Crystal & Space group & Case & Theory & Remark & Energy of formation [eV per atom] & experiment \\
\hline
W2Ta2S3Se5 & P3m1 & - & PW91 & doubtful: it includes the strain energy of another functional's geometry & -0.75 & - \\
Sb4 Se1 Te5 & P1 & - & r2SCAN+D3(BJ) & - & -0.15 & - \\
Nb1 P3 Ta2 & P3m1 & - & PET-OMat-S (machine-learned potential) & doubtful: it relaxed to a cell whose proportions differ from the given one's by over 8% & -0.08 & - \\
NaLiTaO2 & Cm & - & PBE & - & -1.62 & - \\
BiHF2 & P4/mmm & - & r2SCAN & doubtful: it includes the strain energy of another functional's geometry & -1.41 & - \\
C3 Nb1 Ta1 Ti1 & P$\bar{3}$m1 & P$\bar{3}$m1-ordered, unlike-pair fraction 0% & PBEsol & doubtful: it includes the strain energy of another functional's geometry & -0.77 & - \\
Al1 In3 N4 & P3m1 & - & PET-OMAD-S (machine-learned potential) & - & -0.30 & - \\
Ru4AsP & P4mm & - & PET-OMat-S (machine-learned potential) & - & -0.11 & - \\
Al2 Ga2 N1 P3 & Pm & - & PET-OMAD-S (machine-learned potential) & - & -0.41 & - \\
C1 Hf1 N2 Zr2 & P3m1 & - & PBE+rVV10L & doubtful: it includes the strain energy of another functional's geometry & -1.60 & - \\
Ba1 O1 & P6$_3$/mmc & - & PBE & - & -2.55 & Ba1 O1 (Fm-3m): formation enthalpy -553.5 kJ/mol, or -2.868 eV/atom \\
S4 Sn1 Zr1 & Cmmm & - & PET-OMat-S (machine-learned potential) & - & -0.83 & - \\
Li4 Nb1 O4 & I4/m & - & PBE & - & -2.20 & - \\
WVS3Se & P3m1 & - & LDA & doubtful: it includes the strain energy of another functional's geometry & -0.95 & - \\
Ba3 O9 Sn1 Ti2 & Cmm2 & - & RPBE & - & -2.73 & - \\
Ge4 O5 & I4/m & - & LDA & doubtful: it relaxed to a cell whose proportions differ from the given one's by over 8% & -1.02 & - \\
Mo1 Re1 Se4 & P$\bar{6}$m2 & - & LDA & doubtful: it includes the strain energy of another functional's geometry & -0.41 & - \\
Mg3SeTe2 & P3m1 & - & PET-OMAD-S+D3(BJ) (machine-learned potential) & - & -0.88 & - \\
Ba1 Hg1 Te2 & R$\bar{3}$m & - & PBE & - & -0.75 & - \\
hexagonal Laves phase TaFe$_2$ & - & - & PBEsol & doubtful: it includes the strain energy of another functional's geometry & -0.22 & formation enthalpy -13.8 kcal/mol, or -0.199 eV/atom (298 K) \\
Cu2 O11 V4 & C2/m & - & PBE+U & - & -1.98 & - \\
ZrHfN2 & Pmmn & - & PBE & - & -1.71 & - \\
O4 Si1 Sn1 & P$\bar{6}$m2 & - & MACE-MPA-0 (machine-learned potential) & - & -2.14 & - \\
Cd1 In5 Li6 & P3m1 & - & MACE-MPA-0 (machine-learned potential) & - & -0.28 & - \\